First-principles data

* orthorhombic Rh₂Zn₅ (space group Pbam): DFT (r2SCAN) theoretical energy band gap 0.00 eV
* orthorhombic Mg₁₄FeSn (space group Amm2): DFT (r2SCAN) Bader partial charge averaged over Fe sites -3.30 e, Bader partial charge averaged over Sn sites -2.76 e
* monoclinic Cs₃Tb₂DyTe₆ (space group C2/m): r2SCAN+rVV10 formation energy per atom -1.67 eV atom⁻¹
* tetragonal CrRh₂ (space group I4/mmm): DFT (r2SCAN) volume-normalized absorption cross section of a small nanosphere in water (400–700 nm) 8.5 μm²/μm³, volume-normalized absorption cross section of a small nanosphere in water (700–1350 nm) 2.4 μm²/μm³
* monoclinic Sr₂Pd₃Ge₂ (space group C2/m): DFT (r2SCAN) bulk modulus 65 GPa
* triclinic Li₅V₇O₁₂ (space group P1): r2SCAN+U number of electrons in occupied 3d states per V atom 3.3, occupied V 3d band centre relative to the VBM -2.77 eV, number of electrons in occupied 2p states per O atom 5.1, occupied O 2p band centre relative to the VBM -5.20 eV
* orthorhombic KNaTe (space group Pnma): r2SCAN+rVV10 number of electrons in occupied 3p states per K atom 6.0, occupied K 3p band centre relative to the VBM -13.66 eV, number of electrons in occupied 5s states per Te atom 1.8, occupied Te 5s band centre relative to the VBM -9.23 eV, number of electrons in occupied 5p states per Te atom 5.3, occupied Te 5p band centre relative to the VBM -0.77 eV
* RbNaUCl6 (space group P-31c): r2SCAN+U shifted to the HSE06 gap refractive index at 589 nm (E ⊥ c) 1.63, refractive index n in the crystallographic c direction at λ = 589 nm 1.62
* orthorhombic Rh₃Bi₂As (space group Cmc2₁): DFT (r2SCAN) optical dielectric constant (real part, 633 nm) 3.4, imaginary relative permittivity (2nk) at 633 nm 22
* cubic Ra₂GdTaO₆ (space group Fm3̄m), 155Gd Mössbauer spectroscopy: DFT (r2SCAN) gadolinium isomer shift δ_IS (rel. to source in SmPd₃ matrix) 0.46 mm/s, electric quadrupole interaction parameter eQV_zz for gadolinium 0.00 mm/s
* rhombohedral NaBa₃FeO₆ (space group R3̄c): r2SCAN+U conduction-band effective mass parallel to the ab plane 13 m0, electron effective mass along the c axis 15 m0
* CoSn2O5 (space group Cmcm): r2SCAN+U elastic constant C11 255 GPa, elastic constant C12 127 GPa, elastic constant C13 101 GPa, elastic constant C22 276 GPa, elastic constant C23 97.0 GPa, elastic constant C33 275 GPa